Calculated properties

rev-vdW-DF2 gives solid Rh(acac)(C2H4)2 (molecular crystal in the Pnma structure, primitive cell containing 4 formula units) (remark: this method missed its lab check on differences between like compounds; this functional's sublimation energies depend on the pseudopotentials) an energy of sublimation in the static-lattice approximation of 102.2 kJ/mol, a molar enthalpy of sublimation at T = 298 K of 97.2 kJ/mol, an E_coh (relative to isolated molecules at the in-crystal geometry) of 103.5 kJ/mol and a conformational energy change from the in-crystal to the relaxed gas-phase geometry of -1.4 kJ/mol. r2SCAN+rVV10//rev-vdW-DF2 predicts that the sublimation BiI3(s) → BiI3(g) (layered structure, space group R-3, 2 formula units per primitive cell) (remark: the same calculation in rev-vdW-DF2 missed its lab check on differences between like compounds) has an energy of sublimation in the static-lattice approximation of 150.0 kJ/mol and a molar enthalpy of sublimation at T = 298 K of 145.1 kJ/mol. r2SCAN+rVV10//rev-vdW-DF2 predicts that solid In(C15H27P2) (C15H27P2 has SMILES CC(C)(C)c1pc(C(C)(C)C)c(C(C)(C)C)[p-]1) (molecular crystal, SG P-1, 2 f.u./primitive cell, disordered structure treated as ordered) (remark: the same calculation in rev-vdW-DF2 missed its lab check on differences between like compounds) has an energy of sublimation in the static-lattice approximation of 125.2 kJ/mol and a subl. enthalpy (298 K, ΔE_static − 2RT approximation) of 120.2 kJ/mol. r2SCAN-D4//rev-vdW-DF2 gives Pt(acac)2 in the solid state (molecular solid, P-1, 1 f.u. per primitive cell) (remark: the same calculation in rev-vdW-DF2 missed its lab check on differences between like compounds) an energy of sublimation in the static-lattice approximation of 124.3 kJ/mol, a molar enthalpy of sublimation at T = 298 K of 119.3 kJ/mol and a D4 term of the sublimation energy excluding zero-point and thermal effects of 68.6 kJ/mol. r2SCAN+rVV10//rev-vdW-DF2 gives solid Zr(C8H16NO)4 (C8H16NO has SMILES CC(C)N=C([O-])C(C)(C)C) (molecular crystal, space group Cc, 2 formula units per primitive cell) (remark: the same calculation in rev-vdW-DF2 missed its lab check on differences between like compounds) an energy of sublimation in the static-lattice approximation of 166.6 kJ/mol and a molar enthalpy of sublimation at T = 298 K of 163.2 kJ/mol. r2SCAN-D4//rev-vdW-DF2 gives solid Ni(hfac)2(thf)2 (molecular crystal, space group P42/mnm, Z = 2 in the primitive cell) (remark: the same calculation in rev-vdW-DF2 missed its lab check on differences between like compounds) an energy of sublimation in the static-lattice approximation of 108.1 kJ/mol, a subl. enthalpy (298 K, ΔE_static − 2RT approximation) of 103.2 kJ/mol and a D4 term of the sublimation energy excluding zero-point and thermal effects of 80.1 kJ/mol. r2SCAN-D4//rev-vdW-DF2 predicts that solid Fe(C4H6)(CO)3 (C4H6 has SMILES C=CC=C) (molecular crystal, space group P212121) (remark: the same calculation in rev-vdW-DF2 missed its lab check on differences between like compounds) has an energy of sublimation in the static-lattice approximation of 68.8 kJ/mol, a molar enthalpy of sublimation at T = 298 K of 63.4 kJ/mol and a D4 term of the sublimation energy excluding zero-point and thermal effects of 38.9 kJ/mol. r2SCAN-D4//rev-vdW-DF2 gives the sublimation 2 AlCl3(s) → Al2Cl6(g) (layered structure, space group C2/m, 2 formula units per primitive cell) (remark: the same calculation in rev-vdW-DF2 missed its lab check on differences between like compounds) an energy of sublimation in the static-lattice approximation of 117.9 kJ/mol and a molar enthalpy of sublimation at T = 298 K of 114.1 kJ/mol.